Computed values

crystal  symmetry  system  method  remark  result  measured
C15 ZrCo2  Fd-3m, No. 227  neutral Zr-site vacancy, supercell size: 24 atoms  PBEsol  -  density of states within about 0.4 eV of the Fermi level 1.349 states/eV per atom  -
trigonal ZrTaSeTe3  P3m1, No. 156  neutral antisite Ta on the Zr sublattice, relative to the pure elements, supercell of 24 atoms  PET-OMAD-S (machine-learned potential)  doubtful: it includes the strain energy of another functional's geometry  formation energy 1.9 eV  -
trigonal Mn2GeI6  P-31m, No. 162  two-dimensional crystal, thickness of 2 layers  r²SCAN+rVV10  not the ground state  ionization potential 6.0 eV  -
rhombohedral RbLaTl2I6  R3, No. 146  Cd at the Tl position (site 1 of 2), site fraction 1/6  PBEsol+D3(BJ)  -  net spin moment of the cell 1 μB; largest spin moment on one atom 0.468 μB  -
pyrochlore scandium pyrosilicate  Fd-3m, No. 227  -  HSE06  -  onset of strong absorption (10 per μm) 6.453 eV; reflectance at 589 nm 10.25 %; refractive index at 589 nm 1.942; extinction coefficient at 589 nm 0.000; refractive index at 193 nm 2.496; extinction coefficient at 193 nm 0.142  Sc2Si2O7 (thortveitite, C2/m): refractive index = 1.793 (single crystal, at 589 nm, middle principal value)
Ti3MoGa2  P4/mmm  (110) surface, 6.8 Å film  HSEsol  doubtful: it includes the strain energy of another functional's geometry  surface energy 2.3 J/m²  -
monoclinic CaNi3Sb2(100) surface  C2/m, No. 12  21.3 Å slab  r²SCAN  -  work function 4.0 eV  -
rhombohedral BaSrMgPd  R3m, No. 160  -  TASK  -  density of states within about 0.2 eV of the Fermi level 0.587 states/eV per atom  -